With r2SCAN with HSE06's shift, we obtain for a-Bi–Nb–Ti–O (18.1 at.% Bi, 13 at.% Nb, 3.1 at.% Ti and 65.8 at.% O) (remark: a learned potential made the glass) a calculated band gap energy by the Tauc method of 3.70 eV and a n (λ = 633 nm) of 2.347. Calculations on a-GeSbSe (atomic ratio Ge:Sb:Se = 28:34:38) with r2SCAN with HSE06's shift (remark: a learned potential made the glass; this method failed a lab check: Tauc gap, between like materials) yield a calculated band gap energy by the Tauc method of 0.499 eV.